With DFT (r2SCAN), we obtain for Pd3S2 (C2/c) a palladium 4d occupation number per atom of 9.1, a DOS-weighted average of E − EF over occupied Pd 4d states of -2.82 eV, a sulfur 3p occupation number per atom of 4.4 and a DOS-weighted average of E − EF over occupied S 3p states of -4.64 eV.
Calculations on BeGeSb2 (I-42d) with r²SCAN+rVV10 yield a distance between the nearest beryllium and antimony atoms of 2.44 angstrom and a distance between the nearest germanium and antimony atoms of 2.64 angstrom.